We ran transition-state theory on r2SCAN+rVV10 (no better than guessing on published processes) on the initial uptake of (1,3-cyclohexadiene)(p-cymene)ruthenium after the inhibitor (dimethylamino)trimethylsilane (100 Pa; a full layer wherever it stays) on clean Ru(0001) compared with amorphous SiO2 with an OH density of 4.1 nm⁻² (p_precursor = 10 Pa) (remark: this method missed its lab check on sticking probabilities; first steps on ideal surfaces, not a film's selectivity; one patch of a glass that a learned potential made; the limits are for a further step that takes 1 s or no time; the slab has a lower form; this approach missed its lab check on selectivity; uptake on Ru(0001) is rough; uptake on SiO2 is rough) and found that its lower limit of log10 of the uptake rate on Ru(0001) over that on SiO2 (150 °C) is 23.7, its lower limit of log10 of the uptake rate on Ru(0001) over that on SiO2 (250 °C) is 19.2, its upper limit of log10 of the uptake rate on Ru(0001) over that on SiO2 (150 °C) is 25.5 and its upper limit of log10 of the uptake rate on Ru(0001) over that on SiO2 (250 °C) is 23.2.